Computed values

| crystal | symmetry | theory | avg. 1NN shell distance (Ni site) [angstrom] |
|---|---|---|---|
| Ni2Ag3Cu2 | No. 12 | DFT-PBEsol | 2.398 |